Computed values

Calculations on a near-interface O vacancy with 2 N substituted for 2 O beside it, for amorphous HfO2 on amorphous InGaZn4O7 (in the amorphous InGaZn4O7, 0.6 Å away from interface 1) with r2SCAN meta-GGA (remark: one site in one model; a metastable level in HSE06; the glass itself may hold the carrier; includes a wider rearrangement of the stack; the same calculation in HSE06 missed its lab check) yield an Et − Ev (+1/0), a-InGaZn4O7 of 0.73 eV. With HISS, we obtain for near-interfacial O_i defect in an a-Al2O3/a-InGaZn4O7 stack (in amorphous Al2O3, 1.4 Å from interface 2, coordinated by 2 Al and 1 In in charge state +1 and by 2 Al and 1 In in charge state -2) (remark: one site in one model; a metastable level in HSE06; the defect moves or rebonds away from this site; its depth differs with its charge; the same calculation in HSE06 missed its lab check) an Et − Ev (0/-1), a-InGaZn4O7 of 2.38 eV and an Et − Ev (-1/-2), a-InGaZn4O7 of 1.58 eV.